DFT results

formula; symmetry; system; method; remark; result
La2YLuO6; P21/c; Mg-on-Lu substitution, site fraction 1/4; r2SCAN; -; "net spin magnetic moment per cell 0.958 μ_B; maximum site-projected spin moment 0.076 μ_B"
LaAg3Zn2; P6/mmm; neutral Zn vacancy, 36-atom cell; r2SCAN+SOC; -; density of states within about 0.4 eV of the Fermi energy 0.561 states/eV per atom
ThSi2-type yttrium disilicide; -; La-on-Y substitution, site fraction 1/10; MS1; -; energy of substitution -0.29 eV
Sc3Ru2Ir; -; thin film exposing the (10-10) face, parent-cubic {211} orientation, thickness of about 8 Å, with replacement of the outermost iridium by cobalt; HSE06; -; "density of states within about 0.2 eV of the Fermi energy 0.353 states/eV per atom; spin polarization near the Fermi level -2.27 %; maximum site-projected spin moment 1.734 μ_B"
ZrTi3N4; I4/mmm; (100) surface, 10.8 Å film; LDA; doubtful: it includes the strain energy of another functional's geometry; surface energy 1.72 J m-2
Heusler Co2MnGa; -; Zn-on-Co substitution, site fraction 1/16; PBEsol; -; "density of states within about 0.4 eV of the Fermi energy 0.662 states/eV per atom; spin polarization near the Fermi level 45.50 %; net spin magnetic moment per cell 33.3 μ_B; maximum site-projected spin moment 2.697 μ_B"
Mo6SnSe8; R-3; -; HSE06; -; density of states within about 0.4 eV of the Fermi energy 0.345 states/eV per atom
Pt2Al3; -; thin film exposing the (11-20) face, thickness of about 8 Å, with substitution of the outermost Al by Ga; PBEsol; -; theoretical E_gap 0.00 eV
YAg6Al4; P-6m2; Cd substituting for Ag (11-fold site), 1 in 18; rev-vdW-DF2; -; density of states within about 0.4 eV of the Fermi energy 0.308 states/eV per atom
Ir7SbSi10; Pm; mid pair; HSE06; -; density of states within about 0.4 eV of the Fermi energy 0.147 states/eV per atom
B4PAs2Sb; Cm; (010) slab, 6.8 Å thin film; r2SCAN; -; CBM depth below vacuum 4.74 eV
LaRuCoB2; I-4m2; neutral B-on-Ru antisite, 25-atom cell, from the pure elements; PBEsol; -; E_f 2.23 eV